Computed values

cyclo[CH(SiH)CHCHCHCH]* → cyclo[CH(Si)CHCHCHCH]* + H* step on tetragonal MoSi<sub>2</sub>(110) (Mo/Si termination) / r2SCAN+rVV10//rev-vdW-DF2 (remark: the same calculation in rev-vdW-DF2 missed its lab check) / E<sub>a</sub> from the adsorbed reactant: 0.67 eV
amorphous SiO<sub>2</sub> with 4.1 OH/nm², band of the symmetric C-H stretch of CH3 bonded to Si (2 modes per cell) at the reacting site after the step O-H* + SiMe3(NC4H8) → O-SiMe2(NC4H8)* + CH4, A<sub>cell</sub> = 1.5 nm² / rev-vdW-DF2 (remark: not checked against measurements; one small patch, and a learned potential made the glass; the product may have lower forms) / infrared intensity per cell for polarization perpendicular to the surface: 1.1 km/mol
tetragonal (P42/nmc) Hf0.5Zr0.5O2 with Mg on 6.25% of the cation sites and compensating vacancies on 3.12% of the O sites, clamped to the polar phase's (111) plane at -2% biaxial strain, in its own lowest orientation, one quasi-random Hf15Zr15Mg2O62 cell / HSE06 on r2SCAN+rVV10 geometries (remark: the same calculation in r2SCAN+rVV10 missed its lab check; the tetragonal cell is distorted, and is tetragonal only on average) / energy relative to the polar orthorhombic Pca2_1 film: -18.2 meV per formula unit
splitting of adsorbed CoH(PF<sub>3</sub>)<sub>4</sub> into adsorbed Co(PF<sub>3</sub>)<sub>4</sub> and one hydrogen adatom on Si-terminated CoSi<sub>2</sub>(111) with silicon predeposited at an areal density of 6.1 atoms/nm², lateral cell area: 1.49 nm² / harmonic transition-state theory on rev-vdW-DF2 (remark: this method missed its lab check on clean surfaces' barriers; the barrier may be too low, as DFT didn't follow the whole path) / log10 of the forward rate constant in s⁻¹ at 200 °C: 8.9 / log10 of the forward rate constant in s⁻¹ at 300 °C: 9.5 / log10 of the forward rate constant in s⁻¹ at 400 °C: 10.0 / log10 of the probability of reaction per surface impingement from the gas at 300 °C: -2.7
4H-silicon carbide, defect pair of an Al-on-Si substitution and a vacancy on the Si sublattice (Al<sub>Si</sub>–V<sub>Si</sub>), Si(h) and Si(k) sites, total magnetization 3 μ_B (q = -2) and 2 μ_B (q = -3) / HSE06 + one-dimensional multiphonon theory (remark: the spin is unsure; the pair isn't bound at some charges; from an extrapolated curve; such values missed their lab check badly, and real capture can be far faster) / electron capture cross section by direct multiphonon emission at 300 K for the defect in charge state -2: 3.8e-20 cm² / electron capture cross section by direct multiphonon emission at 150 K for the defect in charge state -2: 3.4e-21 cm² / electron capture cross section by direct multiphonon emission at 450 K for the defect in charge state -2: 1.1e-19 cm² / C<sub>n</sub> (300 K, direct multiphonon capture, defect charge q = -2 before capture): 7.5e-13 cm³/s / activation energy of the electron capture cross-section near 300 K, charge state -2: 0.08 eV
gaseous CrO2(OH), name: hydroxodioxochromium / binary-encounter-Bethe (BEB) theory on Hartree-Fock orbitals with an ωB97M-V threshold (remark: not checked against measurements; its ionization threshold is unsure) / total electron-impact ionization cross section at 15 eV: 0.248 Å²
Ga3AlP4 (P-43m), Ca on Ga's site, an ordered alloy / HSE06 / shortest Ca–P bond length, q = 0: 2.66 Å / displacement of Ca from the lattice site in charge state 0: 0.31 Å / shortest Ca–P bond length, q = -1: 2.64 Å / displacement of Ca from the lattice site in charge state -1: 0.04 Å
gallium zinc oxide (amorphous, 2 Ga per 1 Zn), Zn atom (neighbours O at 1.94, 1.96, 1.99 and 2.01 Å; nearest metal Zn at 3.01 Å), sample 4, generated by quenching, no defect introduced / r2SCAN (remark: not checked against measurements; a learned potential made the glass) / initial-state Zn 1s core-level binding energy shift relative to the Zn average in the defect-free film: -0.38 eV